Calculated properties

We ran r²SCAN on CaMgAuIn (C2/m) and found that its calculated electronic band gap Eg with SOC included is 0.00 eV.
When Hf3Pt4Bi4 (I-42m) is calculated with r2SCAN shifted to the HSE06 gap, the refractive index for 589 nm light polarised normal to the c axis is 4.75 and the nc(589 nm) is 5.13.
We ran r²SCAN on TiV4Mo3 (P4/mmm) and found that its absorptive part ε2 of the interband dielectric function averaged from 800 to 2500 nm is 41.
We ran r2SCAN+rVV10 on C12H17ClFNO (P21) and found that its elastic constant C44 is 7.5 GPa, its elastic constant C55 is 7.9 GPa, its elastic constant C66 is 3.7 GPa, its elastic constant C15 is -3.9 GPa, its elastic constant C25 is -1.0 GPa and its elastic constant C35 is -1.3 GPa.